Calculated properties

Mg3Cu4Ga (I4/mmm, No. 139) was studied in DFT (PBEsol), where its min. optical phonon freq. at Γ (imag. as negative) equals 42.60 cm⁻¹.

Within PET-OMat-S (machine-learned potential), Cd4SnSe5 (R-3m, No. 166) is found to have a min. optical phonon freq. at Γ (imag. as negative) of -26.77 cm⁻¹.

Sc4PtAg3 (P4/mmm, No. 123) was studied in HSE06 hybrid DFT, where its min. optical phonon freq. at Γ (imag. as negative) equals 56.16 cm⁻¹.

Within PET-MAD-S 1.6 (machine-learned potential), K5Br4I (C2/m, No. 12) is found to have a min. optical phonon freq. at Γ (imag. as negative) of 42.59 cm⁻¹.

LiSiNO (Pmmn, No. 59) was studied in DFT (PBEsol), where its min. optical phonon freq. at Γ (imag. as negative) equals 234.2 cm⁻¹.

Within PET-OMat-S (machine-learned potential), Ca2Pd4As3Sb (P-4m2, No. 115) is found to have a min. optical phonon freq. at Γ (imag. as negative) of 42.68 cm⁻¹.

La4Zn4InSn3 (Pm) was studied in PET-OMat-S (machine-learned potential), where its min. optical phonon freq. at Γ (imag. as negative) equals 58.57 cm⁻¹.

Within MACE-MPA-0 (machine-learned potential), Zr3In (P63/mmc) is found to have a min. optical phonon freq. at Γ (imag. as negative) of 61.84 cm⁻¹.

Within DFT (PBEsol), UPt (Cmcm, No. 63) (+2.4% isotropic strain within the (001) plane) (remark: doubtful: a label or description may not fit the structure that was computed) is found to have a min. optical phonon freq. at Γ (imag. as negative) of 62.14 cm⁻¹.

SnZn3Se3Te (R3m, No. 160) was studied in MACE-MPA-0 (machine-learned potential), where its min. optical phonon freq. at Γ (imag. as negative) equals 15.37 cm⁻¹.

Within SevenNet-0 (machine-learned potential), Pd2AgCu2In (P3m1, No. 156) is found to have a min. optical phonon freq. at Γ (imag. as negative) of 54.64 cm⁻¹.

Within DFT (PBEsol), HfSi5N8 (F-43m) is found to have a min. optical phonon freq. at Γ (imag. as negative) of 194.8 cm⁻¹, an orientationally averaged electronic relative permittivity εr,∞ of 6.198, an isotropically averaged refractive index n(λ → ∞) of 2.490 and a refractive index difference ne − no of 0.000.

Ru2CoAl2 (I4/mmm) was studied in PET-OMat-S (machine-learned potential), where its min. optical phonon freq. at Γ (imag. as negative) equals 143.6 cm⁻¹.

Within r2SCAN meta-GGA, LuAu2 (P6/mmm, No. 191) is found to have a min. optical phonon freq. at Γ (imag. as negative) of 51.15 cm⁻¹.

Within PET-OMat-S (machine-learned potential), MoCr4Ga (F-43m, No. 216) is found to have a min. optical phonon freq. at Γ (imag. as negative) of 167.8 cm⁻¹.

Ge4SSe3 (P4/mmm, No. 123) was studied in PET-OMAD-S (machine-learned potential), where its min. optical phonon freq. at Γ (imag. as negative) equals -110.9 cm⁻¹.

Within BEEF-vdW, Hf2GaAl3 (R-3m, No. 166) is found to have a min. optical phonon freq. at Γ (imag. as negative) of 106.4 cm⁻¹.

Within SevenNet-0 (machine-learned potential), Nb2Ru3IrCo2 (Pmm2, No. 25) is found to have a min. optical phonon freq. at Γ (imag. as negative) of 68.68 cm⁻¹.

Within PET-MAD-S 1.6 (machine-learned potential), KSbSeTe (R3m, No. 160) is found to have a min. optical phonon freq. at Γ (imag. as negative) of 44.34 cm⁻¹.

Ti5C4 (I4/m) was studied in GFN1-xTB (tight binding), where its min. optical phonon freq. at Γ (imag. as negative) equals 200.6 cm⁻¹.

In2PbF4 (I4/mmm, No. 139) was studied in DFT-LDA, where its min. optical phonon freq. at Γ (imag. as negative) equals 60.11 cm⁻¹.

Within rVV10, C10H2I2O2S2 (P21/c, No. 14) (at 1.5 GPa) is found to have a min. optical phonon freq. at Γ (imag. as negative) of 12.88 cm⁻¹.

Ti2TaMoNi2 (P4mm) was studied in DFT (PBEsol), where its min. optical phonon freq. at Γ (imag. as negative) equals 67.64 cm⁻¹.

Within r2SCAN meta-GGA, L12 YPt3 (Pm-3m) is found to have a min. optical phonon freq. at Γ (imag. as negative) of 118.6 cm⁻¹.

WMoCr2C2 (Pm, No. 6) was studied in DFT (PBEsol), where its min. optical phonon freq. at Γ (imag. as negative) equals 152.4 cm⁻¹.

Mn5Fe (Amm2, No. 38) was studied in MEAM (force field), where its min. optical phonon freq. at Γ (imag. as negative) equals 76.39 cm⁻¹.

Within SevenNet-0 (machine-learned potential), Ni9ZnP2 (P4/mmm, No. 123) is found to have a min. optical phonon freq. at Γ (imag. as negative) of -87.39 cm⁻¹.

TiAu6Al6 (Immm, No. 71) was studied in EAM (force field) (remark: doubtful: it relaxed to a cell whose proportions differ from the given one's by over 8%), where its min. optical phonon freq. at Γ (imag. as negative) equals -41.72 cm⁻¹.

Within DFT (PBEsol), CsMnO2 (Fd-3m, No. 227) is found to have a min. optical phonon freq. at Γ (imag. as negative) of -170.1 cm⁻¹.

MoRu3NiSi7 (Pmm2, No. 25) was studied in PET-OMat-S (machine-learned potential) (remark: doubtful: it relaxed to a cell whose proportions differ from the given one's by over 8%), where its min. optical phonon freq. at Γ (imag. as negative) equals 70.63 cm⁻¹.

Within DFT (PBEsol), Hg3MgSTe3 (R3m, No. 160) is found to have a min. optical phonon freq. at Γ (imag. as negative) of 15.28 cm⁻¹.

Au3Sc3S3Te2Se (Cm, No. 8) was studied in PET-OMAD-S (machine-learned potential), where its min. optical phonon freq. at Γ (imag. as negative) equals 45.85 cm⁻¹.